{"formula": "pristine copper (111) substrate", "case": "Si atom (bonded to O and 3 C) of intact adsorbed SiMe3(OMe), adsorbate coverage of 1.14 per nm²", "xc": "r2SCAN ΔSCF on r2SCAN+rVV10 geometries", "remark": "not checked against measurements", "initial-state part of the Si 2p3/2 shift (relative to Si bonded to O and 3 C in gaseous SiMe3(OMe), after adding the adsorbate-free surface's work function) [eV]": 1.34}
{"formula": "bare Si(100), with buckled dimers (p(2×2))", "case": "Si atom (bonded to 4 I) of intact adsorbed SiI4, coverage 0.85 per nm²", "xc": "r2SCAN ΔSCF on r2SCAN+rVV10 geometries", "remark": "not checked against measurements; at best metastable, as a reacted form is lower", "initial-state term of ΔEB(Si 2p3/2) relative to Si attached to 4 I in SiI4 gas [eV]": 0.43}
{"formula": "(0001) face of ruthenium with 25% of its hcp hollows filled by oxygen in a 2×2 superstructure", "case": "Si atom (bonded to 2 N and 2 C) of intact adsorbed SiMe2(NMe2)2, adsorbate coverage of 0.99 per nm²", "xc": "r2SCAN ΔSCF on r2SCAN+rVV10 geometries", "remark": "not checked against measurements", "initial-state part of the Si 2p3/2 shift (relative to Si bonded to 2 N and 2 C in gaseous SiMe2(NMe2)2, after adding the adsorbate-free surface's work function) [eV]": 1.87}